Within DFT (PBEsol), Nb₃VPt₈ in Immm is found to have a volume of 15.6 A^3/atom.